Computed values

The Al_Y–Al_Y complex in cubic Y2O3 (space group No. 206) (charge -1, spin 1/2, on the Y site with 6 O at a mean 2.28 Å and the Y site with 6 O at a mean 2.28 Å, about C1 symmetry, nucleus: O with 1 Al at 1.86 Å and 3 Y at 2.37 to 2.40 Å, 2.4 Å from the atom with the most spin) was studied in DD-PBE0 on HSE06 geometries, where its isotropic ¹⁷O hyperfine coupling a equals -19.7 MHz, its axial ¹⁷O hyperfine coupling b (A∥ = a + 2b) equals -2.30 MHz, its quadrupole coupling eQVzz/h of ¹⁷O equals -2.10 MHz and its net spin on the atom (in its Voronoi cell) equals 0.049 electrons.
Within DD-PBE0 on HSE06 geometries, Ba on Hf's site next to interstitial F in monoclinic HfO2 (space group P21/c) (charge 0, spin 1/2, about C1 symmetry, nucleus: O with 3 Hf at 2.05 to 2.16 Å and 1 O at 2.33 Å, 2.33 Å from the atom with the most spin) (remark: a lower, rearranged state exists) is found to have an isotropic ¹⁷O hyperfine coupling a of -32.8 MHz, an axial ¹⁷O hyperfine coupling b (A∥ = a + 2b) of -32.0 MHz, a quadrupole coupling eQVzz/h of ¹⁷O of -2.53 MHz and a net spin on the atom (in its Voronoi cell) of 0.191 electrons.